Simulation summary

At the HSE06 level, the C_O-Nb_Zr associate in monoclinic ZrO2 [P21/c] (charge 0, spin 1/2, on the O site with 4 Zr at a mean 2.21 Å, about C1 symmetry, nucleus: Nb with 6 O at 1.94 to 2.33 Å and 1 C at 2.01 Å, part of the defect, 2.01 Å from the atom with the most spin) (remark: not checked against measurements; this charge is never the stable one) shows a quadrupole coupling eQVzz/h of ⁹³Nb of 95.3 MHz and a field-gradient asymmetry η of 0.81.

According to DD-PBE0 on HSE06 geometries, the N_O-Nb_Hf associate in monoclinic HfO2 [P21/c] (charge -1, spin 1/2, on the O site with 4 Hf at a mean 2.20 Å, about C1 symmetry, nucleus: Nb with 6 O at 2.05 to 2.26 Å and 1 N at 2.12 Å, part of the defect and with the most spin) (remark: not checked against measurements) has a quadrupole coupling eQVzz/h of ⁹³Nb of -125 MHz.

According to PBEsol on HSE06 geometries, the In_Sn-Nb_Sn associate in rutile SnO2 [P42/mnm] (charge +1, spin 1/2, about Cs symmetry, nucleus: Nb with 6 O at 1.90 to 2.05 Å, part of the defect, 5.02 Å from the atom with the most spin) (remark: not checked against measurements) has a quadrupole coupling eQVzz/h of ⁹³Nb of 33.4 MHz.

At the PBEsol on HSE06 geometries level, the Nb_Al defect in sapphire (Al2O3) (charge 0, spin 1, about C3 symmetry, nucleus: Nb with 6 O at 2.04 to 2.13 Å, part of the defect and with the most spin) (remark: not checked against measurements) shows a quadrupole coupling eQVzz/h of ⁹³Nb of -126 MHz.

At the HSE06 level, the Nb_Mg defect in magnesium oxide MgO (charge +1, spin 1, about D4h symmetry, nucleus: Nb with 6 O at 2.11 to 2.18 Å, part of the defect and with the most spin) (remark: not checked against measurements) shows a quadrupole coupling eQVzz/h of ⁹³Nb of 57.1 MHz and a field-gradient asymmetry η of 0.00.